First-principles data

DFT (PBEsol) run on ordered Sn0.2Si0.8C (space group P3m1), neutral C monovacancy (site 2 of 5), 30-atom cell, μi = μi(pure element) finished: formation enthalpy = -0.04 eV
DFT (LDA) run on NiPt (space group R-3m), (10-10) surface, 5.4 Å film finished: average DOS within approximately ±0.2 eV of the Fermi level = 1.850 states/eV per atom, electron spin polarization in an energy window around EF = -44.24 %, largest on-site spin moment = 0.778 Bohr magnetons
DFT (PBEsol) run on In2GaP2As (space group P3m1) finished: length of lattice vector a = 4.092 angstrom, unit cell dimension c = 20.26 angstrom
SevenNet-0 (machine-learned potential) run on ordered CoGe0.5Si0.5(001) (space group P21), 4.5-Å-thick slab finished: surface energy γ = 1.50 J/m^2
DFT (LDA) run on Mo (space group Im-3m), (001) surface, 6.3 Å film finished: average DOS within approximately ±0.2 eV of the Fermi level = 1.302 states/eV per atom
DFT (r2SCAN) run on ordered Sc0.5Al0.5N (space group R-3m), Al-site Si, on 1 of 8 sublattice sites (remark: doubtful) finished: ΔE_sub = 1.90 eV
DFT (PBE) run on δ3-molybdenum mononitride, neutral interstitial O atom, 32 atoms per supercell finished: max. displacement of host atoms = 0.344 angstrom
PBE+D3(BJ) run on WMo2SnTe8 (space group Pm), 2D slab, 2 monolayers finished: average DOS within approximately ±0.2 eV of the Fermi level = 0.474 states/eV per atom